{"compound": "MoN (molybdenum mononitride)", "space_group": "Pnma", "system": "Ca dissolved, chemical potentials bounded by the elemental phases or spontaneous vacancy formation, competing compounds not considered", "method": "PBEsol on r2SCAN geometries", "remark": "the same calculation in r2SCAN missed its lab check; the perfect host can distort, which makes this less sure; this route is in doubt", "activation energy for Mo-vacancy-mediated diffusion at equilibrium under Mo-rich conditions, referenced to the most stable site [eV]": 3.86, "equilibrium activation energy Q for diffusion via Mo vacancies in the N-rich limit, measured from its lowest-energy site [eV]": 2.79}